DFT results

| crystal | space group | functional | aggregate shear-wave velocity VS [km s⁻¹] | Debye temperature ΘD from the average sound velocity [K] |
|---|---|---|---|---|
| Ca6SeTe4S | C2/m | PET-OMat-S (machine-learned potential) | 2.563 | 272.0 |
| AgPdAu2Sn16 | P2 | PET-OMAD-S (machine-learned potential) | 1.117 | 129.9 |
| In2CrAlO6 | R3 | r2SCAN | 3.980 | 601.5 |
| Fr2MgSeS | Ima2 | PET-MAD-S 1.6 (machine-learned potential) | 1.059 | 107.2 |